1. HfTiTe4 [P-3m1], neutral Te vacancy (next to 3 Hf), 24-atom cell: LDA density of states within about 0.4 eV of the Fermi level 0.538 states/eV per atom
2. AlPdHf [F4̄3m, #216], Ag(Pd) defect, doped with 6.25% silver: PW91 (remark: doubtful) density of states within about 0.4 eV of the Fermi level 1.073 states/eV per atom
3. NiMnP [P6̄2m, #189], neutral Va(P) defect (next to 3 Mn and 6 Ni), 27-atom simulation cell: WC density of states within about 0.4 eV of the Fermi level 0.599 states/eV per atom, spin polarisation near the Fermi level -42.09 %, net spin moment of the cell 24.75 μB, largest spin moment on one atom 3.249 μB
4. PbGe₇ [P3m1, #156], neutral Va(Ge) defect (site 3 of 7), 32-atom simulation cell: PBE (remark: doubtful) density of states within about 0.4 eV of the Fermi level 0.233 states/eV per atom
5. VWN₂ [P6₃/mmc, #194], neutral Va(N) defect, 32-atom simulation cell: PBE density of states within about 0.4 eV of the Fermi level 0.367 states/eV per atom
6. Pd₂CaAs₂ [I4/mmm, #139]: PBEsol density of states within about 0.4 eV of the Fermi level 0.401 states/eV per atom
7. Ti2MnFe [P4/mmm], Au substituting for Fe, under +1.5% of biaxial strain in the (001) plane, 1 in 8: PBE density of states within about 0.4 eV of the Fermi level 0.691 states/eV per atom, spin polarisation near the Fermi level -26.68 %, net spin moment of the cell 2.911 μB, largest spin moment on one atom 0.675 μB
8. MoSiC₂ [P6₃mc, #186], neutral Va(Si) defect, 32-atom simulation cell: PBE density of states within about 0.4 eV of the Fermi level 0.395 states/eV per atom
9. Sn₂HgAg₅ [Pm, #6]: LDA density of states within about 0.4 eV of the Fermi level 0.269 states/eV per atom
10. tetragonal WSi2 [I4/mmm], Ta substituting for W, under -0.5% of biaxial strain in the (001) plane, 1 in 9: PW91 density of states within about 0.4 eV of the Fermi level 0.173 states/eV per atom
11. VBiC₂ [P3m1, #156], Zr(V) defect (5-fold site), doped with 12.5% zirconium: PBE+D3(BJ) density of states within about 0.4 eV of the Fermi level 0.458 states/eV per atom
12. yttrium nickel borocarbide (YNi₂B₂C) [I4/mmm, #139], neutral Va(B) defect, 30-atom simulation cell: r2SCAN density of states within about 0.4 eV of the Fermi level 0.295 states/eV per atom
13. GaAl [Aem2], Cd substituting for Ga, 1 in 16: optB88-vdW density of states within about 0.4 eV of the Fermi level 0.236 states/eV per atom
14. NiTiSi₂ [P4/mmm, #123], substitutional vanadium impurity at the Ti site, on 1 of 8 sublattice sites: PBEsol density of states within about 0.4 eV of the Fermi level 0.532 states/eV per atom
15. copper(I) sulfide (Cu₂S) [I4₁/amd, #141], Cl(S) defect, on 1 of 8 sublattice sites: LDA density of states within about 0.4 eV of the Fermi level 0.134 states/eV per atom
16. CuInF4 [Cmmm]: BLYP (remark: doubtful) density of states within about 0.4 eV of the Fermi level 0.292 states/eV per atom, spin polarisation near the Fermi level -42.89 %
17. ordered Sn₀.₅Si₂Ge₁.₅C [Cm, #8]: PBEsol density of states within about 0.4 eV of the Fermi level 0.077 states/eV per atom
18. sodium (Na) [Im3̄m, #229]: PBEsol (remark: doubtful) density of states within about 0.4 eV of the Fermi level 0.507 states/eV per atom
19. PtSeTe [P3m1, #156]: PBE density of states within about 0.4 eV of the Fermi level 0.334 states/eV per atom
20. PtSnSe₄, isolated sheet: PBEsol (remark: doubtful: the average over energy may be far from the value at the Fermi level itself, and can even change the other way) density of states within about 0.4 eV of the Fermi level 0.043 states/eV per atom
21. Al₂CuAg [Pmmm, #47], neutral Va(Al) defect, 32-atom simulation cell: r2SCAN density of states within about 0.4 eV of the Fermi level 0.269 states/eV per atom
22. WTi₂Si₆ [C222, #21]: r2SCAN+rVV10 density of states within about 0.4 eV of the Fermi level 0.282 states/eV per atom
23. MoCrAs₂I₂, isolated sheet: revPBE (remark: doubtful: the cells may differ in a second way, such as a distortion that only some of them made, so their differences needn't come from the stated change) density of states within about 0.4 eV of the Fermi level 0.437 states/eV per atom, spin polarisation near the Fermi level 2.46 %, largest spin moment on one atom 2.525 μB
24. TaZrC₂ [R3̄m, #166]: LDA density of states within about 0.4 eV of the Fermi level 0.277 states/eV per atom